Sr2AgLiBr6 (space group #146)
functional: r2SCAN+rVV10 shifted to the HSE06 gap
ordinary refractive index at 589 nm: 1.85
refractive index for 589 nm light polarised parallel to the c-axis: 1.84

C13H9CdNO4 (space group C2/c)
functional: r2SCAN+rVV10 shifted to the HSE06 gap
refractive index (589 nm, 49° from c): 1.53
RI at 589 nm (along b): 1.85
RI at 589 nm (vibration direction 31° from a): 1.92

Li5Nb6O18 (space group P1)
functional: r2SCAN shifted to the HSE06 gap
RI at 589 nm (vibration direction 31° from a): 2.25
refractive index (589 nm, 36° from c): 2.31
n(589 nm, E nearly ⊥ ac): 2.40

Cu2FrCl6 (space group #12)
functional: r2SCAN+rVV10 shifted to the HSE06 gap
refractive index (589 nm, 41° from c): 2.21
RI at 589 nm (vibration direction 48° from a): 2.30
RI at 589 nm (along b): 1.76

PdKRbH2 (space group #107)
functional: r2SCAN shifted to the HSE06 gap
ordinary refractive index at 589 nm: 3.53
refractive index for 589 nm light polarised parallel to the c-axis: 2.01

BiAgCa2Se4 (space group #10)
functional: r2SCAN shifted to the HSE06 gap with spin–orbit coupling
refractive index at 589 nm approximately along c*: 3.17
RI at 589 nm (along b): 3.44
RI at 589 nm (vibration direction 7° from a): 3.51

Pd3Ba4O9 (space group #1)
functional: r2SCAN shifted to the HSE06 gap
refractive index n at 8° from [010] (λ = 589 nm): 2.31
refractive index at 589 nm approximately along c*: 2.32
n (E ∥ a, λ = 589 nm): 2.56

Ag2LiCsBr4 (space group #23)
functional: r2SCAN+rVV10 shifted to the HSE06 gap
n (E ∥ a, λ = 589 nm): 1.96
RI at 589 nm (along b): 1.93
refractive index for 589 nm light polarised parallel to the c-axis: 1.86